Simulation summary

* hexagonal PtNi<sub>5</sub> (P-6m2), (0001) in-plane biaxial strain of -1.5%: PBEsol lowest optical phonon frequency at Γ (imaginary shown as negative) 50.36 cm^-1
* NbVW2 (P4/mmm): optPBE-vdW lowest optical phonon frequency at Γ (imaginary shown as negative) 105.5 cm^-1